DFT results

Within rev-vdW-DF2//r2SCAN+rVV10, the reaction SiCl2* → SiCl* + Cl* (decomposition of an adsorbed fragment; the group's Cl moves to a surface Si atom that is two bonds from its site) bridging the two atoms of one dimer (Si and Si) on otherwise clean Si0.5Ge0.5(001)-2×1, strained to the lattice of Si (−2.0%) (2.36 nm² cell) (remark: r2SCAN+rVV10 missed its lab check on barriers; one random arrangement of the alloy) is found to have a reaction barrier of 0.40 eV and a ΔE‡_rev of 0.54 eV.

Within r2SCAN+rVV10, one H2O molecule in organosilicate glass (SiCOH) with two methyl groups to three Si (modelled as Si27C18O45H54) (at one cell's lowest site, centred 2.75 Å from the nearest atom of the undisturbed glass, closest contact H to O 2.10 Å, at rest) (remark: the glass is a bond-switching model) is found to have a net Bader charge on the molecule of -0.01 e, a longest molecular bond length of 0.972 Å, a maximum displacement d_max of any glass atom of 0.21 Å and a distortion energy of the glass matrix of 0.03 eV.